DFT results

AgMg2GaSe4 in Pmn21 | the study of doping limits (r2SCAN+rVV10, against HSE06's band edges) | E_pin(p-type) − E_VBM: 0.73 eV | EC − EF at the n-type doping limit: 0.66 eV | lesser of the p-type doping limit above EV and the n-type doping limit below EC: 0.66 eV
Zr2VAl3 in Cmcm, (101) surface plane | DFT-r2SCAN | surface energy per unit area: 1.90 J/m^2
FeCoP2 in P21/m | DFT-r2SCAN | ΔEf: -0.47 eV atom⁻¹
Ba3GeO5 in I4/mcm | DFT-HSE06 | V/N: 17.3 Å3/atom
Cu2MnN2 in R-3m | DFT-r2SCAN | bulk modulus B: 161 GPa
tetragonal lanthanum oxyfluoride in P4/nmm, missing F atom (v(F)) | the study of a defect (r2SCAN, against HSE06's band edges) | defect formation energy at mid-gap under the most favorable growth conditions: -0.86 eV
Pt4Be in I4/m | DFT-r2SCAN | ΔEf: -0.28 eV atom⁻¹
NaBiTe2 in R-3m | r2SCAN+rVV10 | bulk modulus B: 32 GPa